Calculated properties

formula, system, theory, remark, result
"alpha-cristobalite SiO₂ (101) surface, single silanol coverage 4.9 /nm²", "reaction O-H* + SiMe2(NMe2)2 → O-SiMe(NMe2)2* + CH4 (first ligand exchange), 1.63 nm² cell", transition-state theory on rev-vdW-DF2//r2SCAN+rVV10, r2SCAN+rVV10 missed its lab check on barriers, "log₁₀ of the first-order rate constant for reaction from the adsorbed state, in s⁻¹, at 100 °C -12.8; log₁₀ of the first-order rate constant for reaction from the adsorbed state, in s⁻¹, at 200 °C -7.3; log₁₀ of the first-order rate constant for reaction from the adsorbed state, in s⁻¹, at 300 °C -3.7; log₁₀ of the first-order rate constant for reaction from the adsorbed state, in s⁻¹, at 400 °C -1.2"
otherwise clean silicon (001)-(2×1) surface, "reaction CH2* → CH* + H* (decomposition of an adsorbed fragment; the group's H moves to a surface Si atom that is two bonds from its site) bridging the two atoms of one dimer (Si and Si), 2.36 nm² cell", transition-state theory on rev-vdW-DF2//r2SCAN+rVV10, r2SCAN+rVV10 missed its lab check on barriers, lg(k/s⁻¹) at 400 °C -2.1; lg(k/s⁻¹) at 600 °C 1.4; lg(k/s⁻¹) at 800 °C 3.6; lg(k/s⁻¹) at 1000 °C 5.2
Co(0001) clean surface, "reaction Cl* + SiMe3* → SiMe3Cl (ligand's removal by a reducing agent's fragment; following SiMe3Cl → SiMe3* + Cl*; the grafted Si is bonded to three Co of the surface), 0.84 nm² cell", transition-state theory on r2SCAN+rVV10, not checked against measurements; the products lie above the transition state, lg(k/s⁻¹) at 100 °C -8.5; lg(k/s⁻¹) at 200 °C -4.0; lg(k/s⁻¹) at 300 °C -1.1; lg(k/s⁻¹) at 400 °C 0.9
"otherwise H-covered Ge(001)-2×1, with its top layer of Si", "reaction Cl* + H* → HCl(g) (recombinative desorption; both atoms leave one Si atom) with both atoms from the first of two neighbouring top atoms that aren't dimerised (SiH-Cl and SiH-H), 2.56 nm² cell", transition-state theory on HSE06-D3(BJ)//r2SCAN+rVV10 with a ωB97M-V cluster correction, r2SCAN+rVV10 missed its lab check on barriers, lg(k/s⁻¹) at 300 °C -11.0; lg(k/s⁻¹) at 400 °C -7.3; lg(k/s⁻¹) at 500 °C -4.6
amorphous InGaZnO4 with 6.9 OH per nm², "reaction O-H* + Ta(NtBu)(NEt2)3 → O-Ta(NtBu)(NEt2)2* + HNEt2 (first ligand exchange), 1.16 nm² cell", transition-state theory on r2SCAN+rVV10, this method missed its lab check on barriers; crowded by its periodic images; one patch of a glass that a learned potential made, "log₁₀ of the first-order rate constant for reaction from the adsorbed state, in s⁻¹, at 100 °C 10.4; log₁₀ of the first-order rate constant for reaction from the adsorbed state, in s⁻¹, at 200 °C 10.7; log₁₀ of the first-order rate constant for reaction from the adsorbed state, in s⁻¹, at 300 °C 10.8; log₁₀ of the first-order rate constant for reaction from the adsorbed state, in s⁻¹, at 400 °C 11.0"
"fluorinated wurtzite ZnO(10-10), with 11.9 F per nm²", "ligand transfer F* + AlCl(CH3)2 → Cl* + AlF(CH3)2, which hands Cl to a top Zn atom (originally bonded to 4 F and 1 O; already with 1 Cl in place of as many F), 1.34 nm² cell", transition-state theory on rev-vdW-DF2//r2SCAN+rVV10, "r2SCAN+rVV10 missed its lab check on barriers; a higher saddle may lie on the way; a lower path may exist; the products lie above the transition state; the surface is metastable, as it has a lower form", log10 of the first-order rate constant in s⁻¹ for reaction of the adsorbed reactant at 150 °C 11.0; log10 of the first-order rate constant in s⁻¹ for reaction of the adsorbed reactant at 250 °C 11.3; log10 of the first-order rate constant in s⁻¹ for reaction of the adsorbed reactant at 350 °C 11.5
"anatase TiO₂(001) with 4.7 terminal OH groups per nm², hydroxylated", "etch step *Ti + *OH + HF(g) + NH3(g) → *Ti-F + H2O(g) + NH3(g) (HF turning OH into H2O, with NH3 as the proton's relay), 1.28 nm² cell", transition-state theory on r2SCAN+rVV10, not checked against measurements; a barrierless path may exist; a higher saddle may lie on the way; the products lie above the transition state; the saddle covers only a later part of the step, "log10 of the barrier-crossing rate constant in s⁻¹ from the initial state, 25 °C 11.8"
"hydroxylated monoclinic HfO2(-111), with 2.3 terminal OH and 2.3 bridging OH per nm²", "reaction O-H* + AlMe2Cl → O-AlMeCl* + CH4 (first ligand exchange), 1.31 nm² cell", transition-state theory on r2SCAN+rVV10, this method missed its lab check on barriers, log10 of the first-order rate constant in s⁻¹ for barrier crossing from the adsorbed state at 100 °C 5.8; log10 of the first-order rate constant in s⁻¹ for barrier crossing from the adsorbed state at 200 °C 7.4; log10 of the first-order rate constant in s⁻¹ for barrier crossing from the adsorbed state at 300 °C 8.4; log10 of the first-order rate constant in s⁻¹ for barrier crossing from the adsorbed state at 400 °C 9.1
α-phase AlF₃(112̄0), "ligand transfer F* + Si(CH3)4 → CH3* + SiF(CH3)3, which hands CH3 to a top Al atom (originally bonded to 5 F), 1.39 nm² cell", transition-state theory on rev-vdW-DF2//r2SCAN+rVV10, r2SCAN+rVV10 missed its lab check on barriers, log10 of the first-order rate constant in s⁻¹ for reaction of the adsorbed reactant at 150 °C 0.0; log10 of the first-order rate constant in s⁻¹ for reaction of the adsorbed reactant at 250 °C 2.3; log10 of the first-order rate constant in s⁻¹ for reaction of the adsorbed reactant at 350 °C 4.0
β-Si₃N₄(0001) terminated with 6.0 NH₂ and 6.0 NH groups per nm², "reaction N-SiH2(NEt2)* + NH3 → N-SiH2(NH2)* + HNEt2 (co-reactant's ligand exchange; following N-H* + SiH2(NEt2)2 → N-SiH2(NEt2)* + HNEt2; the grafted Si is bonded to one NH of the surface), 1.50 nm² cell", transition-state theory on ωB97M-V//r2SCAN+rVV10, r2SCAN+rVV10 missed its lab check on barriers, "log₁₀ of the first-order rate constant for reaction from the adsorbed state, in s⁻¹, at 300 °C -1.2; log₁₀ of the first-order rate constant for reaction from the adsorbed state, in s⁻¹, at 400 °C 0.7"
clean Si(001) 2×1, "reaction SiH2Cl2(g) → SiHCl2* + H* (dissociative adsorption; SiHCl2 goes to the C atom and H to the Si atom) at the two atoms of one dimer (bare Si and bare C), 2.36 nm² cell", transition-state theory on rev-vdW-DF2//r2SCAN+rVV10, r2SCAN+rVV10 missed its lab check on barriers, "log₁₀ of the first-order rate constant for reaction from the adsorbed state, in s⁻¹, at 800 °C 10.4; log₁₀ of the first-order rate constant for reaction from the adsorbed state, in s⁻¹, at 1000 °C 10.6"
"clean Si(001)-2×1, with its top layer of Ge", "reaction In (second layer) + Ge (top layer) → In (top layer) + Ge (second layer) (direct exchange between the top two layers; the two bonded atoms swap places directly, with no adatom or vacancy to help), 2.36 nm² cell", transition-state theory on r2SCAN+rVV10, not checked against measurements, lg(k/s⁻¹) at 400 °C 7.1; lg(k/s⁻¹) at 600 °C 8.4; lg(k/s⁻¹) at 800 °C 9.3; lg(k/s⁻¹) at 1000 °C 9.8
"clean Si(001)-2×1, with its top layer of As", "reaction Bi (adatom) + As (top layer) → Bi (top layer) + As (adatom) (an adatom's exchange into the top layer), 2.36 nm² cell", transition-state theory on r2SCAN+rVV10, not checked against measurements, lg(k/s⁻¹) at 400 °C 0.2; lg(k/s⁻¹) at 600 °C 3.2; lg(k/s⁻¹) at 800 °C 5.0; lg(k/s⁻¹) at 1000 °C 6.3
otherwise H-covered InN(0001)-(2×2) N-adatom surface, "reaction NH2* + H* → NH3(g) (recombinative desorption) at an adatom and the nearest rest atom (N-H and In-NH2), 1.30 nm² cell", transition-state theory on HSE06-D3(BJ)//r2SCAN+rVV10, r2SCAN+rVV10 missed its lab check on barriers; the products lie above the transition state, lg(k/s⁻¹) at 400 °C -1.0; lg(k/s⁻¹) at 550 °C 1.6; lg(k/s⁻¹) at 700 °C 3.3
"H/Ge(110) surface, H-covered everywhere but the reaction site", "reaction Si2H5* → SiH* + SiH4(g) (elimination from an adsorbed fragment; the group's SiH3 leaves with one of its own H atoms) at two bonded surface atoms (Ge-Si2H5 and Ge-H), 1.36 nm² cell", transition-state theory on HSE06-D3(BJ)//r2SCAN+rVV10, not checked against measurements; the products lie above the transition state, lg(k/s⁻¹) at 300 °C -2.0; lg(k/s⁻¹) at 400 °C 0.3; lg(k/s⁻¹) at 500 °C 2.0
otherwise clean GaAs(111)A-2×2, "reaction H* + H* → H2(g) (recombinative desorption) at two bonded surface atoms (Ga-H and As-H), 1.66 nm² cell", transition-state theory on rev-vdW-DF2//r2SCAN+rVV10, r2SCAN+rVV10 missed its lab check on barriers; a higher saddle may lie on the way, lg(k/s⁻¹) at 400 °C 4.9; lg(k/s⁻¹) at 550 °C 6.4; lg(k/s⁻¹) at 700 °C 7.5